rev-vdW-DF2//r2SCAN+rVV10 run on initially bare Si(100), with buckled dimers (p(2×2)), after adsorbing 8.5 H per nm², removal of one surface atom as SiH4(g), 1.18 nm² cell (remark: not checked against measurements; a rebuilt layer, which a real surface needn't reach; an upper bound) finished: ΔE_rem (minimum over sites found, any ligands supplied by the surface) = 4.19 eV
rev-vdW-DF2//r2SCAN+rVV10 run on initially bare Si0.5Ge0.5(100), with buckled dimers (p(2×2)), after adsorbing 9.8 F per nm², removal of one surface atom as SiF4(g), surface unit cell of 1.23 nm² (remark: not checked against measurements; a rebuilt layer, which a real surface needn't reach; an upper bound; one random arrangement of the alloy) finished: ΔE_rem (minimum over sites found, any ligands supplied by the surface) = 1.22 eV